Computed values

compound & space group & case & functional & calculated maximum gap around the Fermi energy [eV] & calculated energy of the lowest unoccupied state relative to the highest occupied state [eV] \\
\hline
TlHSnF6 & P1 & Nb substituting for Sn, 1 in 4 & WC & 3.881 & 0.000 \\